Simulation summary

| formula | space group | system | theory | calculated E_g [eV] | measured |
|---|---|---|---|---|---|
| ZrO2 | Pca21 | at 7.5 GPa | HSE06@PBE | 5.99 | ZrO2 (phase not stated) at ambient pressure: band gap = 5.8 eV |
| Sn3Si3C4Ge2 | P3m1 | -0.5% uniaxial strain along [1-100] | rev-vdW-DF2 | 0.00 | - |
| GaAlN2 | P3m1 | -0.8% biaxial strain in the (11-20) plane | DFT (PBE) | 2.64 | - |
| TaNbMo2Se8 | - | sheet | DFT-LDA | 0.00 | - |
| CrNbAs2Cl2 | P2/m | - | HSE06 hybrid DFT | 0.00 | - |
| AlBN2 | P3m1 | at 4 GPa | HSE06@PBE | 5.51 | - |
| 2H-WSe2 | - | +2% uniaxial strain along [1-100] | PBE+D3(BJ) | 0.84 | unstrained WSe2 (2H, P63/mmc): band gap = 1.2 eV (bulk, indirect) |
| WMoTe4 | P-3m1 | - | HSE06@PBE | 1.11 | - |
| Al4P3As | Cm | -2.4% uniaxial strain along [010] | r2SCAN meta-GGA | 1.56 | - |
| AuSb2GaTe5 | P-3m1 | - | DFT-LDA | 0.00 | - |
| corundum-type In2O3 | R-3c | - | HSE06+D3(BJ) | 2.75 | optical gap = 3.7 eV (corundum (α)) |
| CaInNH2 | P-6m2 | - | PBE0 | 2.25 | - |